Q: What does r2SCAN+U give for K2NpBr2Cl4 in I4/mmm?
A: The potassium electric field gradient (V_zz) is 0.26 ×10²¹ V/m², the EFG asymmetry parameter η at the K site is 0.00, the abs(C_Q) for K is 0.374 MHz, the position of the highest-frequency peak in the potassium NQR spectrum is 0.187 MHz, the bromine electric field gradient (V_zz) is 5.81 ×10²¹ V/m² and the EFG asymmetry parameter η at the Br site is 0.00.

Q: What does DFT-r2SCAN give for Sc2Zr4Sn3C3 in C2/c?
A: The scandium electric field gradient (V_zz) is 1.56 ×10²¹ V/m², the EFG asymmetry parameter η at the Sc site is 0.19, the abs(C_Q) for Sc is 8.28 MHz and the position of the highest-frequency peak in the scandium NQR spectrum is 1.77 MHz.

Task: estimate the DFT-r2SCAN result for FrCuAlF6 in Imma.
Answer: aluminum electric field gradient (V_zz) 1.74 ×10²¹ V/m², EFG asymmetry parameter η at the Al site 0.04, abs(C_Q) for Al 6.16 MHz and position of the highest-frequency peak in the aluminum NQR spectrum 1.85 MHz

Q: What does DFT-r2SCAN give for LiSrAlF6 in P-31c?
A: The lithium electric field gradient (V_zz) is 0.009 ×10²¹ V/m², the EFG asymmetry parameter η at the Li site is 0.00, the abs(C_Q) for Li is 0.0083 MHz, the position of the highest-frequency peak in the lithium NQR spectrum is 0.0042 MHz, the strontium electric field gradient (V_zz) is -4.40 ×10²¹ V/m² and the EFG asymmetry parameter η at the Sr site is 0.00.

Q: What does DFT-r2SCAN give for Sr2Rh2Sb in C2/c?
A: The antimony electric field gradient (V_zz) is -3.52 ×10²¹ V/m², the EFG asymmetry parameter η at the Sb site is 0.91, the abs(C_Q) for Sb is 46.2 MHz and the position of the highest-frequency peak in the antimony NQR spectrum is 12.4 MHz.

Q: What does r2SCAN+U give for CuGaRhO4 in Imma?
A: The copper electric field gradient (V_zz) is -22.1 ×10²¹ V/m², the EFG asymmetry parameter η at the Cu site is 0.17, the abs(C_Q) for Cu is 118 MHz, the position of the highest-frequency peak in the copper NQR spectrum is 59.1 MHz, the gallium electric field gradient (V_zz) is 3.67 ×10²¹ V/m² and the EFG asymmetry parameter η at the Ga site is 0.45.

Q: What does r2SCAN+rVV10 give for C6H4CuN5 in P-1?
A: The copper electric field gradient (V_zz) is 3.92 ×10²¹ V/m², the EFG asymmetry parameter η at the Cu site is 0.67, the abs(C_Q) for Cu is 20.8 MHz and the position of the highest-frequency peak in the copper NQR spectrum is 11.2 MHz.

Q: What does DFT-r2SCAN give for Sc3Pd2Al7 in R-3m?
A: The palladium electric field gradient (V_zz) is 1.01 ×10²¹ V/m², the EFG asymmetry parameter η at the Pd site is 0.00, the abs(C_Q) for Pd is 16.1 MHz and the position of the highest-frequency peak in the palladium NQR spectrum is 4.83 MHz.

Q: What does r2SCAN+rVV10 give for TiS2I2 in C2/m?
A: The titanium electric field gradient (V_zz) is 1.46 ×10²¹ V/m², the EFG asymmetry parameter η at the Ti site is 0.62, the abs(C_Q) for Ti is 8.73 MHz, the position of the highest-frequency peak in the titanium NQR spectrum is 1.79 MHz, the iodine electric field gradient (V_zz) is -30.2 ×10²¹ V/m² and the EFG asymmetry parameter η at the I site is 0.75.

Q: What does DFT-r2SCAN give for AgScP2O7 in C2?
A: The phosphorus electric field gradient (V_zz) is 5.44 ×10²¹ V/m² and the EFG asymmetry parameter η at the P site is 0.31.

Task: estimate the r2SCAN+rVV10 result for RbAg2As3Se6 in P21/c.
Answer: rubidium electric field gradient (V_zz) -0.83 ×10²¹ V/m², EFG asymmetry parameter η at the Rb site 0.72, abs(C_Q) for Rb 2.68 MHz and position of the highest-frequency peak in the rubidium NQR spectrum 1.45 MHz

Task: estimate the DFT-r2SCAN result for NbMn4Al in F-43m.
Answer: niobium electric field gradient (V_zz) -2.43 ×10²¹ V/m², EFG asymmetry parameter η at the Nb site 0.00, abs(C_Q) for Nb 18.8 MHz, position of the highest-frequency peak in the niobium NQR spectrum 3.13 MHz, manganese electric field gradient (V_zz) -3.17 ×10²¹ V/m² and EFG asymmetry parameter η at the Mn site 0.84

Q: What does DFT-r2SCAN give for CaSn2F11 in Ibam?
A: The calcium electric field gradient (V_zz) is 0.43 ×10²¹ V/m², the EFG asymmetry parameter η at the Ca site is 0.47, the abs(C_Q) for Ca is 0.427 MHz, the position of the highest-frequency peak in the calcium NQR spectrum is 0.089 MHz, the tin electric field gradient (V_zz) is 18.8 ×10²¹ V/m² and the EFG asymmetry parameter η at the Sn site is 0.16.

Q: What does DFT-r2SCAN give for Ba2Mg5Ag3 in Ibam?
A: The barium electric field gradient (V_zz) is -1.37 ×10²¹ V/m², the EFG asymmetry parameter η at the Ba site is 0.88, the abs(C_Q) for Ba is 7.84 MHz and the position of the highest-frequency peak in the barium NQR spectrum is 4.40 MHz.

Q: What does r2SCAN+rVV10 give for Na4BaBi2 in R-3m?
A: The barium electric field gradient (V_zz) is 0.99 ×10²¹ V/m², the EFG asymmetry parameter η at the Ba site is 0.00, the abs(C_Q) for Ba is 5.65 MHz, the position of the highest-frequency peak in the barium NQR spectrum is 2.83 MHz, the bismuth electric field gradient (V_zz) is 6.72 ×10²¹ V/m² and the EFG asymmetry parameter η at the Bi site is 0.00.

Q: What does DFT-r2SCAN give for Ca10Si3O12(SO4)3F2 in P-6?
A: The silicon electric field gradient (V_zz) is -0.60 ×10²¹ V/m², the EFG asymmetry parameter η at the Si site is 0.72, the sulfur electric field gradient (V_zz) is 0.61 ×10²¹ V/m², the EFG asymmetry parameter η at the S site is 0.28, the abs(C_Q) for S is 1.03 MHz and the position of the highest-frequency peak in the sulfur NQR spectrum is 0.522 MHz.